Computed values

crystal  system  functional  remark  result
m-hafnium dioxide  Ir_{i} center, spin magnetic moments of 1 and 0 μB in charge states +2 and +1, respectively  DD-r²SCAN  the host also self-traps holes; from an extrapolated curve; such barriers missed their lab check, and real ones can be far lower  height of the crossing point above the initial-state minimum in the configuration coordinate diagram, hole capture at q = +1 1.08 eV
α-quartz silicon dioxide  O_{i} center, total spin moment of 1 μB in the -1 charge state and 0 μB in the -2 charge state, with a metastable structure in the -1 charge state  HISS  such barriers missed their lab check, and real ones can be far lower  classical barrier to electron trapping by the defect in charge state -1, from configuration-coordinate curves 0.26 eV; Marcus barrier for conduction-band electron capture by the -1 charge state 0.34 eV; Marcus barrier for valence-band hole capture by the -2 charge state 0.97 eV